DFT results

Task: estimate the PBEsol on r2SCAN geometries result for the model's only Hf atom bonded to five O in the monoclinic HfO2(010) in a stack of m-HfO2(010) with TiN(001) top and bottom electrodes (remark: atoms' shifts narrowly missed their lab check; one small model of the interface; the stack has a lower, rebuilt form; the shift's zero is unsure by a few tenths of an eV; the frozen core made Hf's shifts 21% too large in test molecules).
Answer: initial-state Hf 4f binding-energy shift (relative to the mean line 3 to 5.5 Å from the metal in the monoclinic HfO2(010)) 0.26 eV